At the AM05 level, VCrTi2Ta2C6 [C2, #5] (remark: doubtful: it includes the strain energy of another functional's geometry) shows a ΔE_mix vs. Imm2 VTiTaC3 and Imm2 CrTiTaC3 of 2.200 meV atom⁻¹.